* gas-phase reaction WO(NEtMe)4 → WO(NEtMe)3 + NEtMe: a collision-limit estimate on ωB97M-V//PBE0-D3(BJ) (remark: not checked against measurements) upper bound on log10(k∞/s⁻¹) at 200 °C -2.3, upper bound on log10(k∞/s⁻¹) at 300 °C 2.0, upper bound on log10(k∞/s⁻¹) at 400 °C 4.9
* the gas-phase reaction InMe2(NHMe) → InMe2 + NHMe: a collision-limit estimate on PBE0-D3(BJ) (remark: not checked against measurements) upper bound on log10(k∞/s⁻¹) at 200 °C -11.2, upper bound on log10(k∞/s⁻¹) at 300 °C -5.9, upper bound on log10(k∞/s⁻¹) at 400 °C -2.3
* gas-phase reaction WF5(OMe) → WF5 + OMe: a collision-limit estimate on r2SCAN-D4//PBE0-D3(BJ) (remark: not checked against measurements) upper bound on log10(k∞/s⁻¹) at 200 °C -23.8, upper bound on log10(k∞/s⁻¹) at 300 °C -16.2, upper bound on log10(k∞/s⁻¹) at 400 °C -10.9
* gas-phase reaction B(NMe2)2(OH) → B(NMe2)2 + OH: a collision-limit estimate on r2SCAN-D4//PBE0-D3(BJ) (remark: not checked against measurements) upper bound on log10(k∞/s⁻¹) at 200 °C -43.4, upper bound on log10(k∞/s⁻¹) at 300 °C -32.6, upper bound on log10(k∞/s⁻¹) at 400 °C -25.1
* gas-phase reaction [In(SiH3)3]2 → 2 In(SiH3)3: a collision-limit estimate on PBE0-D3(BJ) (remark: not checked against measurements) upper bound on log10(k∞/s⁻¹) at 200 °C 10.0, upper bound on log10(k∞/s⁻¹) at 300 °C 11.5, upper bound on log10(k∞/s⁻¹) at 400 °C 12.6
* gas-phase reaction [ZnCl(SMe)]2 → 2 ZnCl(SMe): a collision-limit estimate on ωB97M-V//PBE0-D3(BJ) (remark: not checked against measurements) upper bound on log10(k∞/s⁻¹) at 200 °C 5.0, upper bound on log10(k∞/s⁻¹) at 300 °C 7.5, upper bound on log10(k∞/s⁻¹) at 400 °C 9.3
* gas-phase reaction Ir(EtCp)(CO)2 → Ir(CO)2 + EtCp: a collision-limit estimate on ωB97M(2)//PBE0-D3(BJ) (remark: not checked against measurements; far from the other functionals; spin-orbit coupling is treated only roughly) upper bound on log10(k∞/s⁻¹) at 200 °C -27.9, upper bound on log10(k∞/s⁻¹) at 300 °C -19.6, upper bound on log10(k∞/s⁻¹) at 400 °C -13.8
* gas-phase reaction InMe3(SMe2) → InMe3 + Me2S: a collision-limit estimate on PBE0-D3(BJ) (remark: not checked against measurements) upper bound on log10(k∞/s⁻¹) at 200 °C 11.6, upper bound on log10(k∞/s⁻¹) at 300 °C 12.6
* the gas-phase reaction PMe2(tBu) → PMe2 + tBu: a collision-limit estimate on r2SCAN-D4//PBE0-D3(BJ) (remark: not checked against measurements) upper bound on log10(k∞/s⁻¹) at 200 °C -5.9, upper bound on log10(k∞/s⁻¹) at 300 °C -1.3, upper bound on log10(k∞/s⁻¹) at 400 °C 1.9
* gas-phase reaction B(NMe2)(OH)2 → B(OH)2 + NMe2: a collision-limit estimate on CCSD(T)//PBE0-D3(BJ) (remark: not checked against measurements) upper bound on log10(k∞/s⁻¹) at 200 °C -34.5, upper bound on log10(k∞/s⁻¹) at 300 °C -25.1, upper bound on log10(k∞/s⁻¹) at 400 °C -18.5
* gas-phase reaction NbF4(NEt2) → NbF4 + NEt2: a collision-limit estimate on CCSD(T)//PBE0-D3(BJ) (remark: not checked against measurements) upper bound on log10(k∞/s⁻¹) at 200 °C -14.7, upper bound on log10(k∞/s⁻¹) at 300 °C -8.6, upper bound on log10(k∞/s⁻¹) at 400 °C -4.4
* the gas-phase reaction InCl2(NEt2) → InCl(NEt2) + Cl: a collision-limit estimate on ωB97M(2)//PBE0-D3(BJ) (remark: not checked against measurements) upper bound on log10(k∞/s⁻¹) at 200 °C -23.4, upper bound on log10(k∞/s⁻¹) at 300 °C -16.3, upper bound on log10(k∞/s⁻¹) at 400 °C -11.3
* gas-phase reaction Cu(EtCp)2 → Cu(EtCp) + EtCp: a collision-limit estimate on ωB97M-V//PBE0-D3(BJ) (remark: not checked against measurements; the functionals disagree widely) upper bound on log10(k∞/s⁻¹) at 200 °C -1.0, upper bound on log10(k∞/s⁻¹) at 300 °C 2.7, upper bound on log10(k∞/s⁻¹) at 400 °C 5.4
* gas-phase reaction SiCl3(OtBu) → SiCl3 + OtBu: a collision-limit estimate on r2SCAN-D4//PBE0-D3(BJ) (remark: not checked against measurements) upper bound on log10(k∞/s⁻¹) at 200 °C -31.0, upper bound on log10(k∞/s⁻¹) at 300 °C -22.1, upper bound on log10(k∞/s⁻¹) at 400 °C -15.9
* gas-phase reaction SeClBr → SeCl + Br: a collision-limit estimate on ωB97M-V//PBE0-D3(BJ) (remark: not checked against measurements) upper bound on log10(k∞/s⁻¹) at 200 °C -5.3, upper bound on log10(k∞/s⁻¹) at 300 °C -1.7, upper bound on log10(k∞/s⁻¹) at 400 °C 0.8
* gas-phase reaction ZnCpCl → ZnCl + Cp: a collision-limit estimate on r2SCAN-D4//PBE0-D3(BJ) (remark: not checked against measurements) upper bound on log10(k∞/s⁻¹) at 200 °C -9.9, upper bound on log10(k∞/s⁻¹) at 300 °C -4.8, upper bound on log10(k∞/s⁻¹) at 400 °C -1.2
* gas-phase reaction AgCl(NMe3) → AgCl + NMe3: a collision-limit estimate on PBE0-D3(BJ) (remark: not checked against measurements) upper bound on log10(k∞/s⁻¹) at 200 °C 3.8, upper bound on log10(k∞/s⁻¹) at 300 °C 6.3, upper bound on log10(k∞/s⁻¹) at 400 °C 8.0
* gas-phase reaction Cu(acac)(OH2) → Cu(acac) + H2O, acac: acetylacetonato: a collision-limit estimate on ωB97M-V//PBE0-D3(BJ) (remark: not checked against measurements) upper bound on log10(k∞/s⁻¹) at 200 °C 9.3, upper bound on log10(k∞/s⁻¹) at 300 °C 10.6, upper bound on log10(k∞/s⁻¹) at 400 °C 11.4
* gas-phase reaction Al(iPrCp)3 → Al(iPrCp)2 + iPrCp: a collision-limit estimate on PBE0-D3(BJ) (remark: not checked against measurements) upper bound on log10(k∞/s⁻¹) at 200 °C -7.4, upper bound on log10(k∞/s⁻¹) at 300 °C -2.3, upper bound on log10(k∞/s⁻¹) at 400 °C 1.3
* gas-phase reaction AuCl(SMe2) → AuCl + Me2S: a collision-limit estimate on ωB97M-V//PBE0-D3(BJ) (remark: not checked against measurements) upper bound on log10(k∞/s⁻¹) at 200 °C -4.6, upper bound on log10(k∞/s⁻¹) at 300 °C -0.7, upper bound on log10(k∞/s⁻¹) at 400 °C 2.0
* the gas-phase reaction BMe(OMe)2 → BMe(OMe) + OMe: a collision-limit estimate on r2SCAN-D4//PBE0-D3(BJ) (remark: not checked against measurements) upper bound on log10(k∞/s⁻¹) at 200 °C -38.4, upper bound on log10(k∞/s⁻¹) at 300 °C -28.3, upper bound on log10(k∞/s⁻¹) at 400 °C -21.3
* gas-phase reaction YPh3 → YPh2 + Ph: a collision-limit estimate on r2SCAN-D4//PBE0-D3(BJ) (remark: not checked against measurements) upper bound on log10(k∞/s⁻¹) at 200 °C -15.0, upper bound on log10(k∞/s⁻¹) at 300 °C -8.9, upper bound on log10(k∞/s⁻¹) at 400 °C -4.7
* the gas-phase reaction LaMe3 → LaMe2 + Me: a collision-limit estimate on r2SCAN-D4//PBE0-D3(BJ) (remark: not checked against measurements) upper bound on log10(k∞/s⁻¹) at 200 °C -9.0, upper bound on log10(k∞/s⁻¹) at 300 °C -4.4, upper bound on log10(k∞/s⁻¹) at 400 °C -1.1
* gas-phase reaction AsH2(OH) → AsH2 + OH: a collision-limit estimate on ωB97M(2)//PBE0-D3(BJ) (remark: not checked against measurements) upper bound on log10(k∞/s⁻¹) at 200 °C -18.4, upper bound on log10(k∞/s⁻¹) at 300 °C -12.1, upper bound on log10(k∞/s⁻¹) at 400 °C -7.7
* gas-phase reaction Si2Cl6 → Si(SiCl3)Cl2 + Cl: a collision-limit estimate on CCSD(T)//PBE0-D3(BJ) (remark: not checked against measurements) upper bound on log10(k∞/s⁻¹) at 200 °C -30.9, upper bound on log10(k∞/s⁻¹) at 300 °C -22.4, upper bound on log10(k∞/s⁻¹) at 400 °C -16.4
* gas-phase reaction SnF4(SMe2) → SnF4 + Me2S: a collision-limit estimate on ωB97M(2)//PBE0-D3(BJ) (remark: not checked against measurements) upper bound on log10(k∞/s⁻¹) at 200 °C 7.5, upper bound on log10(k∞/s⁻¹) at 300 °C 9.3, upper bound on log10(k∞/s⁻¹) at 400 °C 10.5
* gas-phase reaction SeMeCl → SeCl + Me: a collision-limit estimate on ωB97M(2)//PBE0-D3(BJ) (remark: not checked against measurements) upper bound on log10(k∞/s⁻¹) at 200 °C -11.9, upper bound on log10(k∞/s⁻¹) at 300 °C -6.8, upper bound on log10(k∞/s⁻¹) at 400 °C -3.3
* gas-phase reaction W(CO)5 → W(CO)4 + CO: a collision-limit estimate on PBE0-D3(BJ) (remark: not checked against measurements) upper bound on log10(k∞/s⁻¹) at 200 °C -3.4, upper bound on log10(k∞/s⁻¹) at 300 °C 0.4, upper bound on log10(k∞/s⁻¹) at 400 °C 3.0
* the gas-phase reaction Ti(NMe2)3(SMe) → Ti(NMe2)3 + SMe: a collision-limit estimate on ωB97M-V//PBE0-D3(BJ) (remark: not checked against measurements; unsure, as CCSD(T) disagrees) upper bound on log10(k∞/s⁻¹) at 200 °C -16.1, upper bound on log10(k∞/s⁻¹) at 300 °C -10.0, upper bound on log10(k∞/s⁻¹) at 400 °C -5.8
* gas-phase reaction SiMe3(NCO) → SiMe3 + NCO: a collision-limit estimate on r2SCAN-D4//PBE0-D3(BJ) (remark: not checked against measurements) upper bound on log10(k∞/s⁻¹) at 200 °C -36.7, upper bound on log10(k∞/s⁻¹) at 300 °C -27.1, upper bound on log10(k∞/s⁻¹) at 400 °C -20.3
* gas-phase reaction Hf(iPr)4 → Hf(iPr)3 + iPr: a collision-limit estimate on ωB97M(2)//PBE0-D3(BJ) (remark: not checked against measurements) upper bound on log10(k∞/s⁻¹) at 200 °C -13.7, upper bound on log10(k∞/s⁻¹) at 300 °C -7.7, upper bound on log10(k∞/s⁻¹) at 400 °C -3.5
* gas-phase reaction SiH3(CH2tBu) → SiH3 + CH2tBu: a collision-limit estimate on ωB97M-V//PBE0-D3(BJ) (remark: not checked against measurements) upper bound on log10(k∞/s⁻¹) at 200 °C -20.5, upper bound on log10(k∞/s⁻¹) at 300 °C -13.5, upper bound on log10(k∞/s⁻¹) at 400 °C -8.6